Calculated properties

| Crystal | Symmetry | Method | Result |
|---|---|---|---|
| BiPdSe | P213, #198 | r2SCAN meta-GGA | absorptive part of the interband relative permittivity at 0.5 eV 72; absorptive part of the interband relative permittivity at 0.75 eV 40; absorptive part of the interband relative permittivity at 1 eV 22; absorptive part of the interband relative permittivity at 1.25 eV 21; absorptive part of the interband relative permittivity at 1.5 eV 25; absorptive part of the interband relative permittivity at 2 eV 19 |
| Rb2PbMgF6 | Fm-3m, #225 | HSE06 hybrid DFT | calculated E_gap 6.6 eV |
| BaAg2AuIn | Imm2, #44 | r2SCAN meta-GGA | first-neighbor distance r(Ag–Au) 2.78 Å; minimum Ag–Ag interatomic distance 2.81 Å; first-neighbor distance r(Au–In) 2.84 Å; first-neighbor distance r(Ba–Au) 3.46 Å |
| CaGd2B10O19 | C2, #5 | r2SCAN meta-GGA | average Bader volume of Ca 11.5 Å^3; average Bader volume of Gd 14.6 Å^3; average Bader volume of B 1.3 Å^3; average Bader volume of O 13.6 Å^3 |
| Au3InSb2 | I4/mmm, #139 | r2SCAN meta-GGA | Drude plasma frequency 7.29 eV; root-mean-square Fermi velocity 11.2 ×10⁵ m/s; electrical resistivity times electron MFP 11.1 ×10⁻¹⁶ Ω m²; minimum plasma energy ħω_p 3.62 eV; ωp,max 8.55 eV; figure of merit ρλ along the optimal transport axis 8.26 ×10⁻¹⁶ Ω m² |
| NaLi2AsS4 | Pmn21 | HSE06 hybrid DFT | calculated minimum direct energy gap 3.46 eV; calculated band gap in the presence of spin-orbit coupling 3.36 eV |
| Pd2AuZn5 | I4/mmm, #139 | r2SCAN meta-GGA | first-neighbor distance r(Pd–Zn) 2.62 Å; first-neighbor distance r(Au–Zn) 2.74 Å; minimum Zn–Zn interatomic distance 2.74 Å |
| YSc2 | Cmcm, #63 | r2SCAN meta-GGA | absorptive part of the interband relative permittivity at 3 eV 9.3; absorptive part of the interband relative permittivity at 5 eV 4.3 |